Simulation summary

[HSE06] K2AuAgO4 [Pm, #6], mercury substituting for silver (HgAg), 1 out of 4: calculated widest gap in the density of states around EF = 1.765 eV, calculated occupied-unoccupied gap = 1.765 eV, total spin magnetic moment of the cell = 1 μB, largest local spin magnetic moment μ_spin = 0.251 μB
[M06-SX] SrSn2Te3 [Pmc2_1, #26]: calculated widest gap in the density of states around EF = 1.030 eV, calculated occupied-unoccupied gap = 1.030 eV
[HSE06] Ba2GaAsO [P-1, #2], neutral gallium vacancy (VGa), periodic cell with 30 atoms: calculated widest gap in the density of states around EF = 0.463 eV, calculated occupied-unoccupied gap = 0.000 eV
[PBE0] Cd4Zn3S5Te2 [R3m, #160]: calculated widest gap in the density of states around EF = 1.170 eV, calculated occupied-unoccupied gap = 1.170 eV
[r²SCAN] CdZnTe2 [R3m], Ga substituting for Zn, under -3% of biaxial strain in the (0001) plane ({111} on the underlying cubic axes), 1 in 7: calculated widest gap in the density of states around EF = 0.863 eV, calculated occupied-unoccupied gap = 0.000 eV
[GGA-PBEsol] 2H-silicon carbide, gold substituting for silicon (AuSi), x_Au = 4.17%: calculated widest gap in the density of states around EF = 1.375 eV, calculated occupied-unoccupied gap = 0.154 eV; vs measured: undoped SiC (2H, P63mc): band gap = 3.33 eV
[B3PW91] Al2S2Se [I4_1md, #109], neutral sulfur vacancy (VS), periodic cell with 40 atoms: calculated widest gap in the density of states around EF = 3.298 eV, calculated occupied-unoccupied gap = 3.298 eV
[LDA] orthorhombic SiS2 [Ibam], Pb substituting for Si, 10% Pb (remark: doubtful: it relaxed to a cell whose proportions differ from the given one's by over 8%): calculated widest gap in the density of states around EF = 1.262 eV, calculated occupied-unoccupied gap = 1.262 eV